Simulation summary

crystal, symmetry, system, method, result, expt.
rhombohedral perovskite potassium niobate, -, -, r2SCAN, crystal density 4.594 g/cm^3; lattice parameter a 5.681 Å; cell parameter along the c axis 6.985 Å, KNbO3 (perovskite type): density = 4.62 g/cm³ (X-ray cell volume)
calcium hexafluoroplumbate (CaPbF6), R-3, -, r2SCAN, crystal density 4.438 g/cm^3; mean NN distance 2.094 Å; Ca-site bond length averaged over the 6 nearest neighbours 2.254 Å, -
Sc2RbBr7, Cmmm, -, r2SCAN, crystal density 3.834 g/cm^3; mean NN distance 2.811 Å; lattice parameter a 8.616 Å; b lattice parameter 13.97 Å; cell parameter along the c axis 5.288 Å; mean first-shell distance ⟨R⟩ for the Br site 2.985 Å, -
Ga3AuBa, I4mm, -, r2SCAN, crystal density 7.977 g/cm^3; mean NN distance 2.810 Å; lattice parameter a 4.525 Å; cell parameter along the c axis 11.05 Å; mean first-shell distance ⟨R⟩ for the Ga site 2.683 Å, -
Al5Ga2N7, R3m, -, r2SCAN, crystal density 4.128 g/cm^3; mean NN distance 1.899 Å; lattice parameter a 3.116 Å; cell parameter along the c axis 53.45 Å; N-site bond length averaged over the 4 nearest neighbours 1.909 Å, -
MgCsP, P4/nmm, -, r2SCAN, crystal density 3.562 g/cm^3; mean NN distance 2.960 Å; lattice parameter a 4.514 Å; cell parameter along the c axis 8.612 Å; Cs-site bond length averaged over the 13 nearest neighbours 3.851 Å, -
HfTiCN, I41md, -, r2SCAN, crystal density 9.511 g/cm^3; mean NN distance 2.190 Å; lattice parameter a 4.448 Å; cell parameter along the c axis 8.908 Å; Ti-site bond length averaged over the 6 nearest neighbours 2.216 Å, -
Ga4CaSr5As8, C2, -, HSE06, crystal density 4.700 g/cm^3; mean NN distance 2.677 Å; lattice parameter a 13.44 Å; b lattice parameter 10.50 Å; cell parameter along the c axis 6.790 Å; conventional-cell β 90.27 degrees, -
In4AlAs2Bi3, Imm2, -, r2SCAN, crystal density 6.371 g/cm^3; mean NN distance 2.748 Å; lattice parameter a 4.510 Å; b lattice parameter 4.544 Å; cell parameter along the c axis 32.13 Å; Bi-site bond length averaged over the 4 nearest neighbours 2.857 Å, -
ZnLiKSe2, I-4m2, -, r2SCAN, crystal density 3.856 g/cm^3; mean NN distance 2.714 Å; lattice parameter a 4.101 Å; cell parameter along the c axis 13.80 Å; Zn-site bond length averaged over the 4 nearest neighbours 2.512 Å, -
germanium ditelluride (GeTe2), P2_1/c, -, r2SCAN+D3(BJ), crystal density 5.425 g/cm^3; mean NN distance 2.598 Å; lattice parameter a 7.251 Å; b lattice parameter 8.382 Å; cell parameter along the c axis 6.964 Å; conventional-cell β 108.5 degrees, -
Ga3Co2, P-3m1, -, r2SCAN, crystal density 8.128 g/cm^3; mean NN distance 2.408 Å; lattice parameter a 3.990 Å; cell parameter along the c axis 4.846 Å; mean first-shell distance ⟨R⟩ for the Ga site 2.597 Å, -
pyrite palladium diselenide, -, "(001) biaxial strain, ε = +1.5%", PBEsol, crystal density 7.466 g/cm^3; mean NN distance 2.481 Å; longest Se–neighbour distance in the first coordination sphere 2.604 Å, "unstrained PdSe2 (distorted pyrite-type orthorhombic, Pbca): density = 6.77 g/cm³"
SnGe3Pb6, I-4m2, -, r2SCAN, crystal density 7.428 g/cm^3; mean NN distance 2.807 Å; lattice parameter a 4.612 Å; cell parameter along the c axis 33.20 Å; Pb-site bond length averaged over the 4 nearest neighbours 2.870 Å, -
Ag2RbKSe2, P4mm, -, HSE06, crystal density 4.980 g/cm^3; mean NN distance 3.007 Å; average distance from K to its 9 nearest neighbors 3.446 Å; average distance from Rb to its 9 nearest neighbors 3.498 Å, -
ScZnAu4, Cmmm, -, PBEsol, crystal density 14.63 g/cm^3; mean NN distance 2.799 Å; lattice parameter a 4.848 Å; b lattice parameter 8.709 Å; cell parameter along the c axis 4.830 Å; Zn-site bond length averaged over the 12 nearest neighbours 2.927 Å, -